| compound | space group | system | functional | remark | result |
|---|---|---|---|---|---|
| monoclinic HfO2 | P21/c | Na on Hf's site, charge -3, no free-carrier scattering, averaged over directions | PBEsol (partly with r²SCAN force constants) + T-matrix and Boltzmann transport | the same calculation in r2SCAN missed its lab check on dopants that give free carriers; the defect's scattering is probably a little low; the host's anharmonic force constants fit less well than usual | phonon thermal conductivity at 300 K and a defect density of 1 × 10¹⁷ cm⁻³ 13.1 W m⁻¹ K⁻¹; lattice component of the thermal conductivity at 300 K with 1 × 10¹⁸ defects per cm³ 13.1 W m⁻¹ K⁻¹; lattice thermal conductivity at 300 K for a defect concentration of 1 × 10¹⁹ cm⁻³ 12.7 W m⁻¹ K⁻¹; lattice thermal conductivity κ_L (300 K, 1e20 defects/cm³) 10.2 W m⁻¹ K⁻¹; phonon heat conductivity for 1 × 10²¹ defects per cubic centimeter at 300 K 5.08 W m⁻¹ K⁻¹ |
| low-density a-InGaZnO4 (ρ = 4.75 g/cm³) | - | Ga atom (bonded to 5 O; 3.21 Å from the defect) at an O vacancy (charge +2; the missing O was bonded to 2 In and 1 Zn; nearest metals In at 2.2 Å, Zn at 2.3 Å, In at 2.4 Å, Ga at 3.2 Å and In at 3.5 Å) | HSE06 on r²SCAN geometries | such values missed their lab check; a learned potential made the glass; includes a lasting rearrangement of the glass | ⁷¹Ga NMR quadrupolar coupling parameter C_Q 11.2 MHz |